DFT results

Task: estimate the rev-vdW-DF2 result for incoming N atom adsorbed on Rh(111) with 9.9 CO per nm² already on the surface (in-plane cell area 1.01 nm²) (remark: this method missed its lab check on clean surfaces).
Answer: E_form using NH3 gas and H2 gas as references 1.08 eV and coverage-induced change in adsorption energy from the clean surface (positive if weaker) 0.73 eV

Task: estimate the HISS result for H_i at the Si3N4/GaN interface for both polarities of GaN (2.3 Å into the GaN from interface 1, the Ga face, (0001), of GaN against Si3N4, bonded to 1 N at charge +1, bonded to 2 Ga at charge -1, Fermi level at the VBM of GaN, against H2 molecules) (remark: one site in one model; not checked against measurements).
Answer: defect formation energy in charge state +1 -1.23 eV, defect formation energy in charge state 0 3.09 eV and defect formation energy in charge state -1 5.38 eV

Q: What does rev-vdW-DF2 give for Zr(MeCp)(CH3) adsorbed on Si-terminated ZrSi2(021) (axes c < a < b) (remark: this method missed its lab check)?
A: The formation energy (reference species: Zr(s), CH4(g), H2(g)) is 3.91 eV.

Q: What does RPBE//rev-vdW-DF2 give for incoming H atom adsorbed on Ru(10-15) with 5.9 CO per nm² already on the surface (in-plane cell area 1.69 nm²) (remark: the same calculation in rev-vdW-DF2 missed its lab check on clean surfaces)?
A: The formation energy with H2(g) as the reference state is -0.42 eV.

Task: estimate the optB88-vdW//rev-vdW-DF2 result for CH adsorbed on Ir(111) with an N precoverage of 5.8 nm⁻² (in-plane cell area 1.03 nm²) (remark: the same calculation in rev-vdW-DF2 missed its lab check on clean surfaces).
Answer: E_form using CH4 gas and H2 gas as references 1.21 eV and coverage-induced change in adsorption energy from the clean surface (positive if weaker) 0.73 eV

Q: What does RPBE//rev-vdW-DF2 give for atomic oxygen on the (110) surface of molybdenum precovered with 2.3 ethylcyclopentadienyl groups per square nanometer (in-plane cell area 1.75 nm²) (remark: the same calculation in rev-vdW-DF2 missed its lab check on clean surfaces)?
A: The E_form using H2O gas and H2 gas as references is -1.14 eV.

Task: estimate the r2SCAN+rVV10//rev-vdW-DF2 result for SiH2Cl on iPr-dad-precovered Co/Si-terminated CoSi(100) (0.6 iPr-dad/nm²) (1.56 nm² cell, iPr-dad: 1,4-diisopropyl-1,4-diazabutadiene) (remark: the same calculation in rev-vdW-DF2 missed its lab check on clean surfaces; the slab's lower magnetic state isn't used).
Answer: formation energy taking SiH4(g), HCl(g) and H2(g) as reference states -2.73 eV

Task: estimate the r2SCAN+rVV10//rev-vdW-DF2 result for H_ad on the Al-terminated Al3Ti(110) slab already carrying 15.0 F adatoms per nm² (in-plane cell area 1.4 nm²) (remark: the same calculation in rev-vdW-DF2 missed its lab check on clean surfaces; the surface itself rearranges; the layer has a lower arrangement that the search missed; may include a further rebuilding of the surface).
Answer: formation energy with H2(g) as the reference state -0.54 eV and coverage-induced change in adsorption energy from the clean surface (positive if weaker) -0.35 eV

Task: estimate the optB88-vdW//rev-vdW-DF2 result for CH3CH(CH3)N on the Co/Si-terminated (110) surface of CoSi2 (remark: the same calculation in rev-vdW-DF2 missed its lab check).
Answer: formation energy taking CH4(g), NH3(g) and H2(g) as reference states 0.88 eV

Task: estimate the HSE06 hybrid DFT result for a single Si vacancy in the near-interface region of Al2O3 on (001)-oriented Si (1.8 Å into the Si from interface 2, the lower (001) face of Si against Al2O3, at a site bonded to 4 Si, Fermi level at the VBM of Si, against Si) (remark: one site in one model; the defect moves or rebonds away from this site; includes a wider rearrangement of the stack; not checked against measurements).
Answer: defect formation energy in charge state 0 1.75 eV

Q: What does HSE06 hybrid DFT give for an O vacancy in amorphous In-Ga-Zn oxide (In:Ga:Zn = 1:3:2) (mean over 3 sites with 2 Ga + 1 Zn around the O site, Fermi level at the conduction band minimum, against ½O2) (remark: a learned potential made the glass; not checked against measurements)?
A: The formation energy in charge state +2 is 4.66 eV.

Task: estimate the rev-vdW-DF2 result for CCHCHC adsorbed on the Pt (111) facet (remark: this method missed its lab check).
Answer: E_form using CH4 gas and H2 gas as references 4.41 eV

Task: estimate the HISS result for a Ge vacancy near the SiO2/Si0.75Ge0.25(110) interface (Si0.75Ge0.25 strained to Si) (4.6 Å into the Si0.75Ge0.25 from interface 2, at a site bonded to 4 Si, Fermi level at the VBM of Si0.75Ge0.25, against Ge) (remark: one site in one model; a nearby site is lower; a lower state of another sort isn't counted; not checked against measurements).
Answer: defect formation energy in charge state 0 4.25 eV

Q: What does rev-vdW-DF2 give for SiHI2 adsorbed on Si-terminated TaSi2(10-12) precovered with 11.8 Si per nm² (1.53 nm² cell) (remark: this method missed its lab check on clean surfaces)?
A: The formation energy taking HI(g), SiH4(g) and H2(g) as reference states is -2.59 eV.

Task: estimate the HISS result for a near-interface Ga vacancy, SiO2 on (1-100) GaN (4.3 Å into the GaN from interface 2, at a site bonded to 4 N, Fermi level at the VBM of GaN, against α-Ga) (remark: one site in one model; the defect moves or rebonds away from this site; not converged with the cell's size; a hybrid's energy for a metal is a doubtful reference; not checked against measurements).
Answer: defect formation energy in charge state +4 4.01 eV, defect formation energy in charge state +3 4.42 eV and defect formation energy in charge state +2 5.99 eV

Task: estimate the r2SCAN meta-GGA result for N_O near the a-Al2O3/a-InGa3Zn2O8 interface (1.1 Å into the amorphous InGa3Zn2O8 from interface 1, at a site bonded to 2 Ga + 1 In, Fermi level at the VBM of amorphous InGa3Zn2O8, against N2 molecules and O2 molecules) (remark: one site in one model; includes a wider rearrangement of the stack; not converged with the cell's size; an unsure charge correction; not checked against measurements).
Answer: defect formation energy in charge state +5 -0.65 eV